formula, symmetry, case, theory, calculated band gap [eV]
Ti-Ag-Cu compound TiAgCu₄, F4̄3m, -, r2SCAN+rVV10, 0.0
Ca-La-Cu compound Ca₂LaCu, P4mm, -, PBEsol+SOC, 0.0
Sr-Au compound SrAu₂, Fd3̄m, in the SrPd₂ lattice, optB86b-vdW, 0.0
titanium oxide (Ti₆O), P3̄1m, +1% [112̄0] uniaxial strain, PBEsol+DMFT, 0.0